Calculated properties

[MACE-MPA-0 (machine-learned potential)] tetragonal ordered PbZr0.5Hf0.5O3 in P4mm, No. 99: structural energy difference relative to the P4/mmm form = -32.08 meV atom⁻¹
[PBE+D3(BJ)] monoclinic ordered BiSbSe1.5Te1.5 in Cm, No. 8, -1% strain applied along the [010] axis: unit-cell parameter a = 19.68 Å, unit cell dimension b = 4.168 Å, length of lattice vector c = 7.311 Å, mass density = 7.142 g/cc, average nearest-neighbour interatomic distance = 2.920 Å, shortest Se nearest-neighbour distance = 2.793 Å